DFT results

compound	space group	case	functional	remark	result
Al2SnBi2 intermetallic	I4/mmm	-	DFT-LDA	-	D(E) averaged from about 0.4 eV below to about 0.4 eV above EF 0.545 states/eV per atom
Zr2CuRh intermetallic	Cmmm	superlattice period 2 + 2	BEEF-vdW	doubtful	net magnetization 0.0 μB per atom